{"compound": "Cr3V2W", "space_group": "Cmmm", "method": "r2SCAN meta-GGA", "remark": "metallic, and in good metals electrons carry most of the heat", "Pugh's ratio B/G": 2.23, "longitudinal acoustic velocity [km/s]": 5.37, "transverse sound velocity [km/s]": 2.84, "vm [km/s]": 3.18, "Debye temp. [K]": 402, "minimum phonon thermal conductivity [W m⁻¹ K⁻¹]": 1.1}